First-principles data

Compound; Symmetry; Functional; Remark; Undoped conductivity over relaxation time (600 K) [×10¹⁸ per Ω m s]; Undoped conductivity over relaxation time (900 K) [×10¹⁸ per Ω m s]
Ba2MgP2; Ibam; r²SCAN with spin–orbit coupling; The undoped crystal's own electrons and holes change the coefficient by 10 μV/K or more up to 10¹⁸ per cm³ at 900 K, and the second set's often at heavier doping and lower temperature too. Those values hang on the gap, and on giving electrons and holes the same relaxation time. r2SCAN usually makes a gap too narrow. HSE06 gives these bands a gap of 1.27 eV; 0.00049; 0.020